sixth intermediate in the aqueous cleavage of the Si-N bond of Si(NH2)2(OH)-NHSiH3 (a cluster model of silicon nitride) by HF, 2 further explicit waters, etchant at 1 mol/L, associative path; at this point: adduct by B3LYP-D4/C-PCM → Si–N(leaving group) distance 2.012 Å, d(Si–F) of the new bond 1.744 Å, angle subtended at the central atom by the added group and the leaving group 86 degrees
MgO(111) surface carrying 13.1 bridging OH groups per nm², band of the C-H stretch of CH3 bonded to N (mixed with the antisymmetric C-H stretch of CH3 bonded to N; the 2nd highest in wavenumber of 3 such; 5 modes per cell) at the reacting site after the step O-H* + Hf(NMe2)4 → O-Hf(NMe2)3* + HNMe2, 0.9 nm² cell by DFT (PBEsol) (remark: not checked against measurements; the product may have lower forms; rough, from few k-points) → IR intensity per cell summed over both in-plane directions 120 km/mol
interstitial chlorine in amorphous indium gallium zinc oxide (In:Ga:Zn = 3:2:1), charge -1, as a chloride ion, with Cl bonded to In at 2.48 Å, In at 2.60 Å, In at 2.77 Å by DFT (r2SCAN) (remark: a learned potential made the glass) → highest harmonic LVM wavenumber of the defect in a rigid host 332 cm^-1, QTAIM charge of that Cl atom -0.69 e
otherwise H-covered diamond(001)-2×1, reaction NH2* → NH* + H* (decomposition of an adsorbed fragment; the group's H moves to a surface C atom that is bonded to its site) at the two atoms of one dimer (C-NH2 and bare C), 1.01 nm² cell by RPBE//r2SCAN+rVV10 (remark: not checked against measurements) → energy change of the reaction -0.31 eV
aqueous [Cr(NH2OH)2(H2O)4]³⁺, octahedral, quartet, ligand bound by 2 O on N, protonated at amine N ×2; ligand, in any protonation state: hydroxylamine by B3LYP-D4/C-PCM with no outer waters → shortest bond length from Cr to the ligand's O on N 1.919 Å, longest bond length from Cr to the ligand's O on N 1.931 Å, shortest Cr–OH2 bond length 2.020 Å, longest Cr–OH2 bond length 2.044 Å
adsorbed CO on the Si-terminated (10-12) surface of NbSi2 at a preadsorbed Si coverage of 13.7 atoms nm⁻², 1.53 nm² cell by rev-vdW-DF2 (remark: the surface itself rearranges; the layer has a lower arrangement that the search missed) → q_ads (Bader) -2.63 e, adsorption-induced work function shift Δφ 0.01 eV, wavenumber of the stiffest harmonic adsorbate mode 906 cm^-1
dissociation of adsorbed SiCl3OCH(CH3)2 into adsorbed CH3CH(CH3)O and SiCl3 on Si/Ti-terminated C54-TiSi2(131) (axis setting a < b < c) by r2SCAN+rVV10//rev-vdW-DF2 (remark: not checked against measurements) → energy change of the surface reaction, each species adsorbed on its own -1.62 eV
bare TiN(100) surface, N atom (bonded to 2 H and C, and to Ti of the surface) of intact adsorbed MeNH2, coverage 0.86 per nm² by RPBE ΔSCF on r2SCAN+rVV10 geometries (remark: its lab check passed, but had no case like this) → N 1s core-level binding energy relative to EF (calibrated against one experimental peak) 400.82 eV, N 1s BE shift from the substrate signal 3.60 eV
gaseous CoCp(thf)⁺, quartet, cation of: (cyclopentadienyl)(tetrahydrofuran)cobalt by B2GP-PLYP-D3(BJ)//ωB97X-D3(BJ) (remark: the doublet is spin-contaminated, so the true gap may differ much) → electronic spin-state splitting E_doublet − E_quartet 0.72 eV
gaseous Mo(cod)(CO)4, name: tetracarbonyl(1,5-cyclooctadiene)molybdenum by G0W0@ωB97X-D3(BJ)//ωB97X-D3(BJ) (remark: not checked against measurements) → ionization energy of occupied level 19, counted from the highest, degenerate levels grouped 16.9 eV, ionization energy of occupied level 20, counted from the highest, degenerate levels grouped 17.6 eV, ionization energy of occupied level 21, counted from the highest, degenerate levels grouped 18.1 eV, ionization energy of occupied level 22, counted from the highest, degenerate levels grouped 18.6 eV, ionization energy of occupied level 23, counted from the highest, degenerate levels grouped 18.7 eV, ionization energy of occupied level 24, counted from the highest, degenerate levels grouped 19.9 eV
α-cristobalite SiO2(101) with a single-silanol density of 4.9 nm⁻², band of the Si-O stretch of OH bonded to Si (mixed with the motion of the slab's own bonds; the higher in wavenumber of 2 such; 3 modes per cell) at the reacting site after the step O-MoCl4* + BEt3 → O-MoEtCl3* + BEt2Cl (earlier: MoCl5 binds at O-H and loses Cl as HCl), 1.6 nm² cell by DFT (PBEsol) (remark: not checked against measurements; the product may have lower forms) → IR intensity per cell from the dynamic dipole normal to the surface 28 km/mol
orthorhombic hafnium(IV) oxide (space group Pca21, No. 29), pair made of silicon replacing hafnium and magnesium replacing hafnium, charge -2, C1 symmetry, local vibrational mode: the 2nd highest of 2, mainly a stretch of O-Si by PBEsol at r2SCAN's lattice (remark: its lab check passed, but had no case like this; the structure may be metastable in r2SCAN; may lie within the host's longitudinal optical band) → harmonic vibrational wavenumber 782 cm^-1
SiBr(CH3)3* fragmentation step giving SiBr(CH3)2* + CH3* on an W(110) slab by RPBE//rev-vdW-DF2 (remark: only an estimate, as no saddle converged; further bonds break past the saddle; the top lies below the separated reactants or products) → intrinsic activation energy of the surface step, from the adsorbed reactant 0.88 eV, transition-state energy referenced to the vapor-phase reactant 0.98 eV
bare ZrN(100) surface, ordered monolayer of the carboxylic acid C5H10O2 (R-COOH → RCOO* + ½ H2, R = butyl), 3.82 molecules per nm², 2 per cell by optB88-vdW on rev-vdW-DF2 geometries (remark: not checked against measurements; noisy by about 0.05 eV) → work function of the bare surface 2.70 eV
an extra Rh atom in amorphous sp²-bonded BN, mean over cells' lowest sites by DFT (r2SCAN) (remark: not checked against measurements; the glass is a bond-switching model; the guest binds to a flaw of the glass in some cells; inside a band) → ε(2+/+) − Ev -0.39 eV
amorphous Si40O70 cell representing SiOₓ at x = 1.75, reaction Si-O + HBr → Si-Br + H-O of one molecule with one Si-O bond, at one 1.64 Å bond picked for a low product, with the attacked Si bonded to 4 O, and the leaving O to 2 Si at an angle of 128° to the bond, before the molecule comes by r2SCAN+rVV10 (remark: the glass is a bond-switching model) → Bader atomic charge Q of the attacked silicon centre 3.26 e, Bader effective charge of the departing O atom -1.64 e
hexagonal hafnium diboride (space group P6/mmm, No. 191), migration of the carbon interstitial, in the fastest direction, within the (001) plane by r2SCAN+rVV10 + harmonic transition-state theory on rescaled r2SCAN geometries and vibrations (remark: not checked against measurements; most of the impurity would be trapped at vacancies, so a measured diffusivity would be lower) → log₁₀ D (D in m²/s) at 100 °C -24.0, log₁₀ D (D in m²/s) at 400 °C -16.1, log₁₀ D (D in m²/s) at 800 °C -12.4, activation energy for diffusion from the Arrhenius slope at 400 °C 1.31 eV, log10 of the diffusion pre-exponential factor D0 (m²/s) at 400 °C -6.3
Ga2O3 (amorphous), O atom (bonded to 3 Ga at 1.87 to 1.94 Å), defect-free, quenched sample 6 by r2SCAN with semicore states (remark: such values missed their lab check; a learned potential made the glass) → electric quadrupole coupling constant C_Q of the O-17 nucleus 6.33 MHz
4H-carborundum (space group P63mc, No. 186), pair made of phosphorus replacing silicon and boron replacing carbon, 4H polytype, charge +1, spin 1/2, on the quasi-cubic site of C and the quasi-cubic site of Si, about C1 symmetry, nucleus: C with 4 Si at 1.87 to 1.89 Å, 3.14 Å from the atom with the most spin by hybrid DFT (HSE06) → smallest-magnitude principal value of the ¹³C hyperfine tensor -0.45 MHz, ¹³C hyperfine principal value A2 (intermediate in magnitude) -0.87 MHz, principal ¹³C hyperfine coupling constant of largest magnitude 8.24 MHz, core contribution to A_iso(¹³C) -3.15 MHz
isolated Sc atom on defective free-standing ML 1T-HfS2 (one V_S, upper S sublayer) by HSE06+rVV10 on r2SCAN+rVV10 geometries (remark: the same calculation in r2SCAN+rVV10 missed its lab check; a site away from the opening is lower) → E_ads at the most favorable site, referenced to the isolated atom, positive for binding 4.11 eV, relative energy of the deepest site (zero: adatom on pristine sheet) -0.28 eV
O vacancy near the interface of orthorhombic Hf0.5Zr0.5O2(100) on amorphous SiO2, 5.7 Å into the amorphous SiO2 from interface 1 by hybrid DFT (HSE06) (remark: one site in one model; includes a wider rearrangement of the stack; this method missed its lab check) → (+2/0) charge transition level above the VBM of orthorhombic Hf0.5Zr0.5O2 3.19 eV
gaseous OH, name: hydroxyl radical by G0W0@ωB97X-D3(BJ)//ωB97X-D3(BJ) (remark: not checked against measurements) → ionization energy of occupied level 1, counted from the highest, degenerate levels grouped 13.0 eV, ionization energy of occupied level 2, counted from the highest, degenerate levels grouped 13.9 eV, ionization energy of occupied level 3, counted from the highest, degenerate levels grouped 15.9 eV, ionization energy of occupied level 4, counted from the highest, degenerate levels grouped 16.8 eV, ionization energy of occupied level 5, counted from the highest, degenerate levels grouped 17.7 eV, ionization energy of occupied level 6, counted from the highest, degenerate levels grouped 31.1 eV
Ag (space group Fm-3m), Co migration by the vacancy mechanism, on Ag's site, paired with a vacancy of Ag by PBEsol on r2SCAN geometries (remark: not checked against measurements) → Em (3D) 0.87 eV, highest transition-state energy among the impurity hops, referenced to the ground-state impurity–vacancy complex 0.87 eV, binding energy of the solute–vacancy pair (positive values mean binding) 0.02 eV
InGaAs2, recoiling In atom, CuAu-ordered zinc blende structure, bonded to 4 As, 144-atom cell at 0 K, kicked about 3° off [100], 56° from pointing at a bonded neighbour, on a line that passes 1.9 Å from the As atom 4.5 Å ahead, one trajectory after a recoil of 18.8 eV by r2SCAN molecular dynamics → potential energy relative to the perfect crystal at 7.02 fs 0.61 eV, potential energy relative to the perfect crystal at 11.11 fs 1.40 eV, potential energy relative to the perfect crystal at 15.31 fs 2.30 eV, potential energy relative to the perfect crystal at 21.85 fs 3.43 eV, potential energy relative to the perfect crystal at 33.38 fs 4.20 eV, potential energy relative to the perfect crystal at 50.39 fs 4.96 eV